{"compound": "Ruddlesden-Popper Sr2ZrO4", "space_group": "I4/mmm", "method": "DFT (r2SCAN)", "shear elastic modulus [GPa]": 72.7, "elastic modulus [GPa]": 184, "Poisson's ratio ν": 0.26, "density [g/cm^3]": 5.07, "modulus of hydrostatic compression [GPa]": 129, "universal elastic anisotropy (AU)": 0.26}
{"compound": "Au2SnSb", "space_group": "R-3m", "method": "DFT (r2SCAN)", "shear elastic modulus [GPa]": 18.7, "elastic modulus [GPa]": 52.3, "Poisson's ratio ν": 0.40, "density [g/cm^3]": 11.4, "modulus of hydrostatic compression [GPa]": 86.8, "universal elastic anisotropy (AU)": 9.7}